[DFT-r2SCAN] ZrSrBaS4 in I4mm: refractive index for light polarized perpendicular to the c axis = 2.582, n (E ∥ c) = 2.455
[r2SCAN+rVV10] C4H12BKO12Sr in P1: minimum H–O interatomic distance = 0.97 Å, minimum H–C interatomic distance = 1.09 Å, minimum C–O interatomic distance = 1.24 Å, minimum B–O interatomic distance = 1.45 Å, minimum Sr–O interatomic distance = 2.53 Å, minimum K–O interatomic distance = 2.74 Å
[DFT-r2SCAN] SrLiB3S6 in Cc: C11 = 62.0 GPa, C12 = 23.0 GPa, C13 = 16.3 GPa, C22 = 54.7 GPa, C23 = 15.6 GPa, C33 = 27.1 GPa
[HSE06 + spin-orbit coupling] Ga2InN3 in Cc, electron transport: thermoelectric power at 300 K and a carrier density of 1e+18 cm⁻³ = -254 uV/K, thermoelectric power at 300 K and a carrier density of 1e+19 cm⁻³ = -94 uV/K, thermoelectric power at 300 K and a carrier density of 1e+20 cm⁻³ = -25 uV/K